DFT results

formula & space group & method & volume [Å^3/atom] \\
\hline
Ag$_{4}$SiGeS$_{6}$ & P2$_{1}$ & GGA-PBEsol & 20.8 \\